Computed values

According to r2SCAN, oxygen vacancy near the Al2SiO5/GaN(0001) interface (1.1 Å into the amorphous Al2SiO5 from interface 2, the N face, (000-1), of GaN against Al2SiO5, at a site bonded to 2 Al + 1 Si, Fermi level at the VBM of GaN, against O2 molecules) (remark: one site in one model; a lower structure may be missing; not checked against measurements) has a formation energy of the +2 charge state of 1.99 eV. At the r2SCAN level, an extra Ir atom in amorphous MgSiO3 (mean over cells' lowest sites) (remark: not checked against measurements; a learned potential made the glass) shows a (+3/+1) transition level above the valence band of 1.21 eV, a (+1/0) donor level above the valence band of 2.00 eV and a (0/-1) acceptor level above the valence band of 2.74 eV.